Simulation summary

gas-phase reaction TiI4 → TiI3 + I by a collision-limit estimate on ωB97M-V//PBE0-D3(BJ) (remark: not checked against measurements; unsure, as CCSD(T) disagrees) => upper limit of log10 k∞ (k∞ in s⁻¹) at 200 °C -3.3, upper limit of log10 k∞ (k∞ in s⁻¹) at 300 °C 0.4, upper limit of log10 k∞ (k∞ in s⁻¹) at 400 °C 3.0
gas-phase reaction CoCp(CO)(NCMe) → CoCp(CO) + MeCN, NCMe: acetonitrile by a collision-limit estimate on r²SCAN-D4//PBE0-D3(BJ) (remark: not checked against measurements; a ground state's spin is unsure) => upper limit of log10 k∞ (k∞ in s⁻¹) at 200 °C 8.3, upper limit of log10 k∞ (k∞ in s⁻¹) at 300 °C 10.0, upper limit of log10 k∞ (k∞ in s⁻¹) at 400 °C 11.2
gas-phase reaction Pt(thd)2 → Pt(thd) + thd, thd: 2,2,6,6-tetramethyl-3,5-heptanedionato by a collision-limit estimate on r²SCAN-D4//PBE0-D3(BJ) (remark: not checked against measurements) => upper limit of log10 k∞ (k∞ in s⁻¹) at 200 °C -30.3, upper limit of log10 k∞ (k∞ in s⁻¹) at 300 °C -20.8, upper limit of log10 k∞ (k∞ in s⁻¹) at 400 °C -14.2
gas-phase reaction SnMe2(OMe)2 → SnMe2(OMe) + OMe by a collision-limit estimate on PBE0-D3(BJ) (remark: not checked against measurements) => upper limit of log10 k∞ (k∞ in s⁻¹) at 200 °C -15.7, upper limit of log10 k∞ (k∞ in s⁻¹) at 300 °C -9.6, upper limit of log10 k∞ (k∞ in s⁻¹) at 400 °C -5.3
gas-phase reaction [Ba(OH)2]2 → 2 Ba(OH)2 by a collision-limit estimate on r²SCAN-D4//PBE0-D3(BJ) (remark: not checked against measurements) => upper limit of log10 k∞ (k∞ in s⁻¹) at 200 °C -5.0, upper limit of log10 k∞ (k∞ in s⁻¹) at 300 °C -1.1, upper limit of log10 k∞ (k∞ in s⁻¹) at 400 °C 1.6
gas-phase reaction ZnMe(OPh) → ZnMe + OPh by a collision-limit estimate on ωB97M(2)//PBE0-D3(BJ) (remark: not checked against measurements) => upper limit of log10 k∞ (k∞ in s⁻¹) at 200 °C -17.2, upper limit of log10 k∞ (k∞ in s⁻¹) at 300 °C -11.0, upper limit of log10 k∞ (k∞ in s⁻¹) at 400 °C -6.6
gas-phase reaction SnH2I2 → SnH2I + I by a collision-limit estimate on ωB97M-V//PBE0-D3(BJ) (remark: not checked against measurements) => upper limit of log10 k∞ (k∞ in s⁻¹) at 200 °C -10.4, upper limit of log10 k∞ (k∞ in s⁻¹) at 300 °C -5.7, upper limit of log10 k∞ (k∞ in s⁻¹) at 400 °C -2.3
gas-phase reaction PtCl2(PMe3)2 → PtCl(PMe3)2 + Cl by a collision-limit estimate on PBE0-D3(BJ) (remark: not checked against measurements) => upper limit of log10 k∞ (k∞ in s⁻¹) at 200 °C -24.8, upper limit of log10 k∞ (k∞ in s⁻¹) at 300 °C -17.4, upper limit of log10 k∞ (k∞ in s⁻¹) at 400 °C -12.2
gas-phase reaction NbI → Nb + I by a collision-limit estimate on PBE0-D3(BJ) (remark: not checked against measurements; spin-orbit coupling is treated only roughly) => upper limit of log10 k∞ (k∞ in s⁻¹) at 200 °C -18.4, upper limit of log10 k∞ (k∞ in s⁻¹) at 300 °C -12.7, upper limit of log10 k∞ (k∞ in s⁻¹) at 400 °C -8.7
the gas-phase reaction Rh(hfac)(chd) → Rh(chd) + hfac, chd: 1,3-cyclohexadiene, hfac: hexafluoroacetylacetonato by a collision-limit estimate on PBE0-D3(BJ) (remark: not checked against measurements; a structure keeps a stray imaginary mode) => upper limit of log10 k∞ (k∞ in s⁻¹) at 200 °C -30.7, upper limit of log10 k∞ (k∞ in s⁻¹) at 300 °C -21.5, upper limit of log10 k∞ (k∞ in s⁻¹) at 400 °C -15.0
gas-phase reaction Cu(hfac)2(NHMe2) → Cu(hfac)2 + HNMe2, hfac: hexafluoroacetylacetonato by a collision-limit estimate on PBE0-D3(BJ) (remark: not checked against measurements) => upper limit of log10 k∞ (k∞ in s⁻¹) at 200 °C 9.6, upper limit of log10 k∞ (k∞ in s⁻¹) at 300 °C 11.1, upper limit of log10 k∞ (k∞ in s⁻¹) at 400 °C 12.1
the gas-phase reaction SeMePh → SeMe + Ph by a collision-limit estimate on PBE0-D3(BJ) (remark: not checked against measurements) => upper limit of log10 k∞ (k∞ in s⁻¹) at 200 °C -15.1, upper limit of log10 k∞ (k∞ in s⁻¹) at 300 °C -9.2, upper limit of log10 k∞ (k∞ in s⁻¹) at 400 °C -5.1
gas-phase reaction GaCl3(thf) → GaCl3 + THF, thf: tetrahydrofuran by a collision-limit estimate on ωB97M-V//PBE0-D3(BJ) (remark: not checked against measurements) => upper limit of log10 k∞ (k∞ in s⁻¹) at 200 °C 5.2, upper limit of log10 k∞ (k∞ in s⁻¹) at 300 °C 7.5, upper limit of log10 k∞ (k∞ in s⁻¹) at 400 °C 9.1
gas-phase reaction TaCl4(OEt) → TaCl4 + OEt by a collision-limit estimate on PBE0-D3(BJ) (remark: not checked against measurements) => upper limit of log10 k∞ (k∞ in s⁻¹) at 200 °C -21.7, upper limit of log10 k∞ (k∞ in s⁻¹) at 300 °C -14.5, upper limit of log10 k∞ (k∞ in s⁻¹) at 400 °C -9.4
gas-phase reaction SeMe2 → SeMe + Me by a collision-limit estimate on ωB97M(2)//PBE0-D3(BJ) (remark: not checked against measurements) => upper limit of log10 k∞ (k∞ in s⁻¹) at 200 °C -11.5, upper limit of log10 k∞ (k∞ in s⁻¹) at 300 °C -6.4, upper limit of log10 k∞ (k∞ in s⁻¹) at 400 °C -2.8
the gas-phase reaction GeHBr3 → GeBr3 + H by a collision-limit estimate on CCSD(T)//PBE0-D3(BJ) (remark: not checked against measurements) => upper limit of log10 k∞ (k∞ in s⁻¹) at 200 °C -18.7, upper limit of log10 k∞ (k∞ in s⁻¹) at 300 °C -12.5, upper limit of log10 k∞ (k∞ in s⁻¹) at 400 °C -8.1
gas-phase reaction [GaMe2(SMe)]2 → 2 GaMe2(SMe) by a collision-limit estimate on r²SCAN-D4//PBE0-D3(BJ) (remark: not checked against measurements) => upper limit of log10 k∞ (k∞ in s⁻¹) at 200 °C 4.6, upper limit of log10 k∞ (k∞ in s⁻¹) at 300 °C 7.2, upper limit of log10 k∞ (k∞ in s⁻¹) at 400 °C 9.0
gas-phase reaction Pt(CO)3(PMe3) → Pt(CO)2(PMe3) + CO by a collision-limit estimate on CCSD(T)//PBE0-D3(BJ) (remark: not checked against measurements) => upper limit of log10 k∞ (k∞ in s⁻¹) at 200 °C 12.3
gas-phase reaction SbH2F → SbH2 + F by a collision-limit estimate on CCSD(T)//PBE0-D3(BJ) (remark: not checked against measurements) => upper limit of log10 k∞ (k∞ in s⁻¹) at 200 °C -29.4, upper limit of log10 k∞ (k∞ in s⁻¹) at 300 °C -21.4, upper limit of log10 k∞ (k∞ in s⁻¹) at 400 °C -15.7
gas-phase reaction Zr(MeCp)2Me(OMe) → Zr(MeCp)2(OMe) + Me by a collision-limit estimate on r²SCAN-D4//PBE0-D3(BJ) (remark: not checked against measurements) => upper limit of log10 k∞ (k∞ in s⁻¹) at 200 °C -6.6, upper limit of log10 k∞ (k∞ in s⁻¹) at 300 °C -2.3, upper limit of log10 k∞ (k∞ in s⁻¹) at 400 °C 0.8
gas-phase reaction SiF(NMe2)3 → Si(NMe2)3 + F by a collision-limit estimate on CCSD(T)//PBE0-D3(BJ) (remark: not checked against measurements) => upper limit of log10 k∞ (k∞ in s⁻¹) at 200 °C -57.3, upper limit of log10 k∞ (k∞ in s⁻¹) at 300 °C -44.2, upper limit of log10 k∞ (k∞ in s⁻¹) at 400 °C -35.0
gas-phase reaction SF4 → SF3 + F by a collision-limit estimate on r²SCAN-D4//PBE0-D3(BJ) (remark: not checked against measurements) => upper limit of log10 k∞ (k∞ in s⁻¹) at 200 °C -24.2, upper limit of log10 k∞ (k∞ in s⁻¹) at 300 °C -16.8, upper limit of log10 k∞ (k∞ in s⁻¹) at 400 °C -11.6
gas-phase reaction As(NiPr2)3 → As(NiPr2)2 + NiPr2 by a collision-limit estimate on PBE0-D3(BJ) (remark: not checked against measurements) => upper limit of log10 k∞ (k∞ in s⁻¹) at 200 °C 1.5, upper limit of log10 k∞ (k∞ in s⁻¹) at 300 °C 5.1, upper limit of log10 k∞ (k∞ in s⁻¹) at 400 °C 7.5
the gas-phase reaction ScCl2(NMe2) → ScCl2 + NMe2 by a collision-limit estimate on r²SCAN-D4//PBE0-D3(BJ) (remark: not checked against measurements) => upper limit of log10 k∞ (k∞ in s⁻¹) at 200 °C -20.5, upper limit of log10 k∞ (k∞ in s⁻¹) at 300 °C -13.5, upper limit of log10 k∞ (k∞ in s⁻¹) at 400 °C -8.7